Computed values

SiGeO$_{4}$ in No. 5
functional: MACE-MPA-0 (machine-learned potential)
remark: doubtful: the cell and its end members may not have kept one structure
enthalpy of mixing ΔH$_{mix}$ from the Ibam end members SiO$_{2}$ and GeO$_{2}$: 7.134 meV/atom